Computed values

[PBEsol] LaZrNi2Ge2 (space group #164): bulk modulus = 119 GPa
[r²SCAN] Li4ZrS4 (space group #121) (remark: without LO-TO splitting): maximum zone-center phonon frequency (no LO-TO splitting) = 460 1/cm
[r²SCAN+D3(BJ)] Ga4TeSeS2 (space group #8), +2% equibiaxial strain in (100), other strain components zero (remark: without LO-TO splitting): maximum zone-center phonon frequency (no LO-TO splitting) = 331 1/cm
[SCAN0] Al4PAsSb2 (space group #160): mean atomic volume = 24.9 Å³/atom
[PET-OMAD-S (machine-learned potential)] Ag3InGa2O6 (space group C2/m): Hill-averaged shear modulus GH = 43.60 GPa, E_VRH = 118.3 GPa, maximum phonon frequency at Γ (simulation cell) = 628.3 1/cm, energy of mixing ΔE_mix (reference states: AgInO2 and AgGaO2, both in space group R-3m) = 12.37 meV atom⁻¹, Poisson's ratio νH in the Hill approximation = 0.356, aggregate compressional wave velocity VP = 5.173 km s⁻¹
[r²SCAN] Sc6Se3TeO2 (space group #12): average nearest-neighbor distance around Te (CN = 6) = 2.737 Å, average nearest-neighbor distance around O (CN = 6) = 2.361 Å
[r²SCAN] Ti3C2N (space group #164): D(E) averaged from about 0.2 eV below to about 0.2 eV above EF = 0.219 states/eV per atom
[MACE-MPA-0 (machine-learned potential)] Ba2Mg2AlGa5 (space group C222): Hill-averaged shear modulus GH = 27.40 GPa, E_VRH = 67.72 GPa, maximum phonon frequency at Γ (simulation cell) = 225.0 1/cm, energy of mixing ΔE_mix (reference states: BaMgGa3 and BaMgAl3, both in space group I-4m2) = -20.25 meV atom⁻¹, Poisson's ratio νH in the Hill approximation = 0.236, aggregate compressional wave velocity VP = 4.079 km s⁻¹